Within rev-vdW-DF2, surface-bound SiF2CH3 on PtSi (011) in the b < a < c axis setting, Si-terminated is found to have a shortest bond from adsorbate Si to surface Si of 2.35 angstrom, a C-H bond length of the adsorbed species of 1.10 angstrom, a C-Si bond length of the adsorbed species of 1.85 angstrom and a Si-F bond length of the adsorbed species of 1.61 angstrom.
SiClF2 adspecies on the Si termination of tetragonal MoSi2(112) was studied in rev-vdW-DF2 (remark: some starts fell apart, so it may be short-lived), where its shortest bond from adsorbate Si to surface Si equals 2.33 angstrom, its F-Si bond length of the adsorbed species equals 1.60 angstrom and its Si-Cl bond length of the adsorbed species equals 2.06 angstrom.